With r²SCAN+rVV10, we obtain for a film of Fm-3m ScSb(100) on Pa-3 PdAs2(100) a work of separation per unit area of 1.28 J/m², a closest atomic contact across the interface of 2.71 angstrom and a work function difference (ScSb minus PdAs2) of -0.895 eV. Calculations on a BN/MoTe2 van der Waals heterostructure with r²SCAN+rVV10 with HSE06 band edges yield a CBO (BN relative to MoTe2) of 2.61 eV. Calculations on Pbam Bi2Al4O9(010)/Pnma Sb2S3(100) with r²SCAN+rVV10 with HSE06 band edges yield a VBO (Bi2Al4O9 relative to Sb2S3) of -1.46 eV and a CBO (Bi2Al4O9 relative to Sb2S3) of 0.618 eV. Calculations on a film of Cmcm ZrSi(111) on Fm-3m TaN(100) with r²SCAN+rVV10 yield a work of separation per unit area of 2.34 J/m², a closest atomic contact across the interface of 2.24 angstrom and a work function difference (ZrSi minus TaN) of 1.15 eV.